Computed values

PBEsol on rescaled r2SCAN geometries run on added helium atom in amorphous Ta36Si14N50, in one cell, at the highest saddle of the easiest endless path, with nearby atoms Si 1.85, N 1.93, N 2.03, Si 2.11, Ta 2.63, Ta 2.69 Å away, without zero-point energy (remark: not checked against measurements; the glass itself settled at a site, which makes this unsure; a most stable site has a host atom moved to another place, and a lower one may have been missed; for H in metallic glasses such barriers are mostly above the measured ones; a learned potential made the glass) finished: activation energy of the diffusion coefficient = 1.75 eV
r2SCAN meta-GGA run on added nitrogen atom in amorphous TaC, single model, transition state limiting the easiest long-range path, neighbours C (1.46 Å), Ta (1.93 Å), Ta (1.96 Å), Ta (2.46 Å), ZPE not included (remark: not checked against measurements; a site's energy may be too low, if the glass itself settled; a most stable site has a host atom moved to another place, and a lower one may have been missed; for H in metallic glasses such barriers are mostly above the measured ones; a learned potential made the glass) finished: activation energy of the diffusion coefficient = 3.92 eV
RPBE on rescaled r2SCAN geometries run on an extra C atom in amorphous TiSi, mean over cells, without zero-point energy (remark: not checked against measurements; a site's energy may be too low, if the glass itself settled; a most stable site has a host atom moved to another place, and a lower one may have been missed; for H in metallic glasses such barriers are mostly above the measured ones; a learned potential made the glass) finished: activation energy of the diffusion coefficient = 2.10 eV
RPBE on rescaled r2SCAN geometries run on an extra Ar atom in amorphous WSi2, in one cell, at the highest saddle of the easiest endless path, with nearby atoms W 2.59, Si 2.61, Si 2.62, Si 2.65, Si 2.70, W 3.21, W 3.32 Å away, without zero-point energy (remark: not checked against measurements; a site's energy may be too low, if the glass itself settled; a most stable site has a host atom moved to another place, and a lower one may have been missed; for H in metallic glasses such barriers are mostly above the measured ones; a learned potential made the glass) finished: activation energy of the diffusion coefficient = 4.57 eV
PBEsol on rescaled r2SCAN geometries run on added sulfur atom in amorphous Ti35Al15N50, in one cell, at the highest saddle of the easiest endless path, with nearby atoms Al 2.25, Al 2.33, Ti 2.34, Ti 2.58, Ti 2.79 Å away, without zero-point energy (remark: not checked against measurements; the glass itself settled at a site, which makes this unsure; a site's energy may be too low, if the glass itself settled; a most stable site has a host atom moved to another place, and a lower one may have been missed; one hop may have a higher saddle; for H in metallic glasses such barriers are mostly above the measured ones; a learned potential made the glass) finished: activation energy of the diffusion coefficient = 3.92 eV
RPBE on rescaled r2SCAN geometries run on an extra C atom in amorphous TaN, in one cell, at the highest saddle of the easiest endless path, with nearby atoms N 1.37, Ta 2.04, Ta 2.26, Ta 2.27 Å away, without zero-point energy (remark: not checked against measurements; a most stable site has a host atom moved to another place, and a lower one may have been missed; an unconverged hop may be higher; for H in metallic glasses such barriers are mostly above the measured ones; a learned potential made the glass) finished: activation energy of the diffusion coefficient = 4.29 eV
RPBE on rescaled r2SCAN geometries run on added nitrogen atom in amorphous Ta50Si20N30, in one cell, at the highest saddle of the easiest endless path, with nearby atoms Si 1.70, Si 1.78, Ta 2.11, Ta 2.19 Å away, without zero-point energy (remark: not checked against measurements; the glass itself settled at a site, which makes this unsure; exchange with the host's own atoms wasn't searched, and may be easier; for H in metallic glasses such barriers are mostly above the measured ones; a learned potential made the glass) finished: activation energy of the diffusion coefficient = 2.29 eV
r2SCAN meta-GGA run on an extra F atom in amorphous W64B20N16, in one cell, at the highest saddle of the easiest endless path, with nearby atoms W 2.02, W 2.07, W 2.31, W 2.41 Å away, without zero-point energy (remark: not checked against measurements; a cell of the glass isn't fully settled; the settled glass's own saddles weren't calculated, which makes the barrier unsure; a most stable site has a host atom moved to another place, and a lower one may have been missed; an unconverged hop may be higher; for H in metallic glasses such barriers are mostly above the measured ones; a learned potential made the glass) finished: activation energy of the diffusion coefficient = 2.71 eV
PBEsol on rescaled r2SCAN geometries run on an extra O atom in amorphous Ti42C17N41, mean over cells, without zero-point energy (remark: not checked against measurements; a most stable site has a host atom moved to another place, and a lower one may have been missed; an unconverged hop may be higher; a cell of the glass isn't fully settled; the settled glass's own saddles weren't calculated, which makes the barrier unsure; for H in metallic glasses such barriers are mostly above the measured ones; a learned potential made the glass) finished: activation energy of the diffusion coefficient = 3.29 eV
r2SCAN meta-GGA run on added oxygen atom in amorphous W64B20N16, single supercell, highest TS on the easiest percolation path, d(W) = 1.97, 2.03, 2.18 Å, w/o ZPE (remark: not checked against measurements; a most stable site has a host atom moved to another place, and a lower one may have been missed; an unconverged hop may be higher; for H in metallic glasses such barriers are mostly above the measured ones; a learned potential made the glass) finished: activation energy of the diffusion coefficient = 2.25 eV